DFT results

Calculations on YCu6Ge2 (P4/mmm, #123) (partner: sapphire(0001), face: (0 0 1)) with r2SCAN+rVV10 yield an adhesion energy per unit area on α-Al2O3(0001) calculated with r2SCAN+rVV10 of 1.97 J/m^2 and a r2SCAN+rVV10 ratio of work of adhesion on sapphire(0001) to work of cohesion of 0.62.
With r2SCAN+rVV10, we obtain for SrPd2P2 (I4/mmm, #139) (partner: sapphire(0001), face: (1 0 0)) an adhesion energy per unit area on α-Al2O3(0001) calculated with r2SCAN+rVV10 of 1.49 J/m^2.
Calculations on CaPtGa (P213, #198) (partner: sapphire(0001), face: (1 1 1)) with r2SCAN+rVV10 yield an adhesion energy per unit area on α-Al2O3(0001) calculated with r2SCAN+rVV10 of 2.44 J/m^2.
With r2SCAN+rVV10, we obtain for SrCa (P-6m2, #187) an adhesion energy per unit area on α-Al2O3(0001) calculated with r2SCAN+rVV10 of 1.70 J/m^2 and a r2SCAN+rVV10 ratio of work of adhesion on sapphire(0001) to work of cohesion of 1.7.
With r2SCAN+rVV10, we obtain for rock-salt HfC (Fm-3m, #225) an adhesion energy per unit area on α-Al2O3(0001) calculated with r2SCAN+rVV10 of 1.34 J/m^2, an interfacial energy γ_int on a sapphire(0001) substrate calculated with r2SCAN+rVV10 of 2.95 J/m^2 and a r2SCAN+rVV10 ratio of work of adhesion on sapphire(0001) to work of cohesion of 0.31.
With r2SCAN+rVV10, we obtain for η-Hf3N2 (R-3m, #166) (partner: sapphire(0001), face: (0 0 1)) an adhesion energy per unit area on α-Al2O3(0001) calculated with r2SCAN+rVV10 of 1.58 J/m^2.
Calculations on YIr2Si2 (P4/nmm, #129) with r2SCAN+rVV10 yield an adhesion energy per unit area on α-Al2O3(0001) calculated with r2SCAN+rVV10 of 2.82 J/m^2 and a r2SCAN+rVV10 ratio of work of adhesion on sapphire(0001) to work of cohesion of 0.67.
With r2SCAN+rVV10, we obtain for Ti3N2 (R-3c) an adhesion energy per unit area on α-Al2O3(0001) calculated with r2SCAN+rVV10 of 1.98 J/m^2, an interfacial energy γ_int on a sapphire(0001) substrate calculated with r2SCAN+rVV10 of 3.14 J/m^2 and a r2SCAN+rVV10 ratio of work of adhesion on sapphire(0001) to work of cohesion of 0.33.